Calculated properties

When gaseous MnCp(CO)2(NH3)⁺ (doublet, cation of: amminedicarbonyl(cyclopentadienyl)manganese) is calculated with B2GP-PLYP-D3(BJ)//ωB97X-D3(BJ), the electronic energy of the sextet relative to the doublet is 0.69 eV.